AgCu2AsS4 [Pmn21] / r2SCAN / bulk modulus 73 GPa
titanium tin oxide (TiSn3O5) [P21/c] / r2SCAN+rVV10 / volume 15.9 Å³/atom
Te2O4I [P-1], (001) surface / r2SCAN+rVV10 / surface energy 0.13 J/m2
copper cobalt selenide (CuCoSe2) [Cm] / r2SCAN / net moment 0.00 μB/atom
TbOsO4 [P21/c] / r2SCAN / volume 12.2 Å³/atom
Ni2Al3Si [P4/nmm] / r2SCAN / bulk modulus 134 GPa
MgSb2S4 [C2/m] / r2SCAN+rVV10 / volume 25.8 Å³/atom
BNO4 [Pbcm] / r2SCAN+rVV10 / density 2.36 g/cm³ / energy above competing phases 55 meV/atom / cohesive energy 4.89 eV/atom
gold chromium fluoride (AuCrF3) [C2/m] / r2SCAN+U / energy of formation -2.22 eV/atom
NbMn2AlC2 [P63/mmc], (20-21) surface / r2SCAN / surface energy 1.66 J/m2
Sb2O3F4 [C2/c] / diffusion Monte Carlo on cohesion (with LDA's fixed nodes) / cohesive energy by diffusion Monte Carlo 3.93 eV per atom
Pb3Os2O8 [P2/m], (010) surface / r2SCAN (remark: may be polar) / surface energy 0.44 J/m2
CuGeC [C2] / r2SCAN / net moment 0.00 μB/atom
iron sulfide (Fe5S8) [P2] / r2SCAN+rVV10 / volume 16.6 Å³/atom
Ba5CAs2 [I41/a] / r2SCAN / density 3.76 g/cm³ / energy above competing phases 69 meV/atom / cohesive energy 3.75 eV/atom / states at Fermi level 0.28 per eV per atom
zirconium platinum antimonide (Zr2PtSb4) [Pbam] / r2SCAN+rVV10 / energy of formation -0.45 eV/atom
Cr2TaC2P [P63/mmc], j: 0.35, double counting: fixed, bands: r2scan, kelvin: 600 / r2SCAN+DMFT at 600 K with J = 0.35 eV and a fixed double counting, paramagnetic / paramagnet's gap by DMFT 0.0 eV / mass enhancement by DMFT 1.38 / electronic heat capacity coefficient γ by DMFT, per formula unit 14.5 mJ/(mol K²) / paramagnet's largest lasting local moment along one axis by DMFT 0.36 μB / largest instantaneous local moment along one axis by DMFT 1.80 μB
Hg-Sn-Bi compound HgSnBi2 [R-3m] / r2SCAN+rVV10 / energy of formation 0.10 eV/atom
yttrium manganese nickel germanide (YMnNi2Ge2) [P-3m1] / r2SCAN / bulk modulus 123 GPa
L10 CrPt [P4/mmm] / r2SCAN / largest atomic moment 3.06 μB / magnetisation 0.00 T / size of the spin polarisation at Fermi level 0.00 % / lead of parallel spins over the best other order -429 meV per magnetic atom; vs measured: CrPt (CuAuI type, P4/mmm): ordered moment = 2.24 μB (for Cr, 300 K, atomically ordered)
C5N4 [R3c] / r2SCAN+rVV10 / net moment 0.00 μB/atom
Co2CuAl3 [P-3m1] / r2SCAN (remark: the magnetic order is undecided) / net moment 0.00 μB/atom
LaO2H [P21/m], (10-2) facet / r2SCAN / surface energy 0.56 J/m2
Au3AlO4 [P-1] / r2SCAN / net moment 0.00 μB/atom